Simulation summary

When strontium substituting for zirconium (SrZr) in monoclinic ZrO2 (-1 charge state, S = 1/2, symmetry close to C1) is calculated with r²SCAN on HSE06 geometries (remark: this charge is never the stable one), the net spin on all the O atoms is 1.01 electrons, the net spin on all the Sr atoms is 0.02 electrons and the net spin on all the Zr atoms is -0.03 electrons.
We ran optB88-vdW//rev-vdW-DF2 on SiH3Cl* dissociation into SiH3* and Cl* on Si-terminated TaSi2(10-12) with 6.5 preadsorbed I atoms per nm² (periodic surface cell of 1.53 square nanometres) (remark: the same calculation in rev-vdW-DF2 missed its lab check on clean surfaces' barriers; the barrier may be far too high, as the path may not begin at the reactant's lowest pose; the surface itself rearranges; the search may have missed a lower arrangement of the layer; it binds differently on the clean surface) and found that its energy of the transition state less that on the clean surface, both relative to the gas is 2.07 eV.
When a step kink (step edge ∥ [1-10]) on the (110) surface of Ir (Fm-3m, #225) (derived from the unreconstructed high-index (10 11 -2) face with one kink every 10.8 Å and 10.1 Å wide terraces) is calculated with r²SCAN+rVV10 on rescaled PBEsol geometries (remark: this method missed its lab check; not converged with the slab's thickness or the k-mesh), the mean distance between thermal kinks (estimated at 25 °C for independent kinks) is 150000 nm, the mean distance between thermal kinks (estimated at 200 °C for independent kinks) is 870 nm and the mean distance between thermal kinks (estimated at 400 °C for independent kinks) is 65 nm.
When water-induced Si–H scission in SiH2(OH)-H under aqueous conditions (associative pathway in pure water, 3 extra explicit H2O) is calculated with ωB97M-V/SMD//B3LYP-D4 (remark: this method missed its lab check; the change with temperature is unreliable), the Gibbs energy barrier at 80 °C (largest rise from the reactants or any minimum reached first) is 117.2 kJ/mol, the log10 of the Eyring rate per bond in s⁻¹ (80 °C, in pure water) is -4.5, the Gibbs energy barrier at 160 °C (largest rise from the reactants or any minimum reached first) is 130.3 kJ/mol and the log10 of the Eyring rate per bond in s⁻¹ (160 °C, in pure water) is -2.8.
We ran ωB97M-V/C-PCM//B3LYP-D4 on HF-induced splitting of Ge(OH)-OGeOH (GeO model cluster) at its Ge–O bond under aqueous conditions (3 additional explicit H₂O, etchant at 1 mol L⁻¹, associative reaction path) (remark: this method missed its lab check) and found that its Gibbs energy of the product complex relative to the separated reactants (25 °C) is -24.7 kJ/mol.
When a Hf atom (bonded to 6 O at 2.10 to 2.60 Å and 1 Hf at 3.56 Å; 1.8 Å from the defect's centre; 6.4 Å into the monoclinic HfO2 from the other interface) at an O vacancy (charge -2; 5.9 Å into the monoclinic HfO2 from the interface) in a stack of HfO2 (monoclinic, (001) orientation) on SiO2 (amorphous) is calculated with r²SCAN ΔSCF on HSE06 geometries (remark: atoms' shifts narrowly missed their lab check; one small model of the interface; the frozen core made Hf's shifts 21% too large in test molecules), the core-level Hf 4f binding-energy shift (relative to the mean line inside the monoclinic HfO2 without the defect) is -1.94 eV.
We ran PBEsol at r²SCAN's lattice on a nitrogen antisite on the oxygen site (NO) in sinoite (Si2N2O) (charge +1, Cs symmetry, atom: the defect's N, with 2 Si as neighbours) and found that its single-atom (Einstein) wavenumber (stiffest axis, with all other atoms held) is 981 cm-1.
When the reaction Se-Se + HCl → Se-Cl + H-Se of one molecule with one Se-Se bond in amorphous GeSe2 (at one 2.44 Å bond picked as typical, with the attacked Se bonded to 1 Ge and 1 Se, and the leaving Se to 1 Ge and 1 Se at an angle of 93° to the bond) is calculated with r²SCAN+rVV10 (remark: this method missed its lab check on reaction energies; a learned potential made the glass), the free energy of reaction (each gas at 1 bar, 25 °C) is 1.12 eV, the free energy of reaction (each gas at 1 bar, 400 °C) is 1.67 eV and the free energy of reaction (each gas at 1 bar, 900 °C) is 2.37 eV.
We ran RPBE//rev-vdW-DF2 on the reaction MoO2(acac)2* → MoO2(CH3C(O)CC(CH3)O)(acac)* + H* on Mo(110) precovered with 4.6 O per nm² (1.75 nm² cell, acac: acetylacetonate) and found that its activation barrier from the adsorbed reactant is 0.70 eV, its energy of the transition state relative to the gas-phase reactant is -1.31 eV and its energy of the transition state less that on the clean surface, both relative to the gas is 0.73 eV.
We ran r²SCAN+rVV10 on EtSH adsorbed on GaN(10-10), with one NH2 on each top Ga and one H on each top N (coverage 1.01 per nm², intact) and found that its deformation energy of the surface is 0.03 eV, its deformation energy of the adsorbate is 0.02 eV, its interaction energy of the deformed adsorbate and surface is -0.57 eV and its nonlocal dispersion term of the adsorption energy is -0.26 eV.
When the arsenic–silicon complex (AsB–SiB) in cubic BAs (in the q = -1 charge state) is calculated with r²SCAN (remark: such values missed their lab check, which had only other elements; one k-point can split like atoms by about 0.3 eV), the initial-state B 1s binding-energy shift from the perfect crystal (mean over 2 atoms 3.0 Å from the defect's centre) is -0.26 eV, the initial-state B 1s binding-energy shift from the perfect crystal (mean over 2 atoms 3.2 Å from the defect's centre) is -0.41 eV, the initial-state B 1s binding-energy shift from the perfect crystal (one atom 3.7 Å from the defect's centre) is -0.17 eV, the initial-state B 1s binding-energy shift from the perfect crystal (one atom 3.8 Å from the defect's centre) is -0.15 eV, the initial-state B 1s binding-energy shift from the perfect crystal (one atom 3.9 Å from the defect's centre) is -0.22 eV and the initial-state B 1s binding-energy shift from the perfect crystal (mean over 2 atoms 4.7 Å from the defect's centre) is -0.40 eV.
We ran r²SCAN on the nitrogen–vacancy complex (NO–VO) in bixbyite In2O3 (Ia-3, #206) (M_tot = 1 μ_B at q = +2, M_tot = 0 μ_B at q = +1, metastable state at q = +1) (remark: one charge is never the lowest (negative U); the host also self-traps holes; such barriers missed their lab check, and real ones can be far lower) and found that its classical capture barrier from the configuration-coordinate curves (hole capture at charge +1) is 0.02 eV and its Marcus capture barrier (hole capture at charge +1) is 0.02 eV.